* SrAuZnSi2 [I-4m2], (100) surface, 8.5 Å film: r2SCAN+SOC (remark: doubtful: it includes the strain energy of another functional's geometry) surface energy 0.96 J/m2
* Ba₆IrO₂ [C2/m, No. 12]: PBEsol elastic Debye temperature 113.9 K
* F₆Na₂Th (112̄0) [P3̄1m, No. 162], 8.4-Å-thick slab: r2SCAN+D3(BJ)-ATM+SOC ionization energy 7.63 eV
* Ca₂MoO₅ (100) [C2, No. 5], 4.3-Å-thick slab: LDA electron affinity 2.56 eV
* Pb4SnS4Se [C2/m], neutral Sn-on-Pb antisite (next to 6 S), 30-atom cell, from the pure elements: PBEsol defect formation energy 0.20 eV
* AlGa₅Sc₂ [Pbam, No. 55], neutral Ga-on-Al antisite defect, 32 atoms/cell: r2SCAN+SOC density of states within about 0.4 eV of the Fermi level 0.348 states/eV per atom
* Mn₂S₆Ti [C2/m, No. 12]: r2SCAN+rVV10 lattice constant a 14.96 Å, lattice constant b 3.373 Å, lattice constant c 7.071 Å, density 3.403 g/cm³, mean distance to the nearest neighbour 2.347 Å, β of the conventional cell 106.8 °
* S₂SbSc₄ [Cmcm, No. 63]: TPSS (remark: doubtful: it includes the strain energy of another functional's geometry) energy of formation -1.49 eV/atom
* Hf₂S₈TaZr [C2/m, No. 12], ultrathin sheet, 1L: rVV10 density of states within about 0.2 eV of the Fermi level 0.411 states/eV per atom
* Ag₆AlIn [P4/mmm, No. 123]: PBEsol density of states within about 0.4 eV of the Fermi level 0.282 states/eV per atom
* Ag₄Cu₂Pt₃ [Imm2, No. 44]: PBEsol energy of formation 0.03 eV/atom
* Fe₂NbV [P4/mmm, No. 123]: PBEsol energy of formation -0.16 eV/atom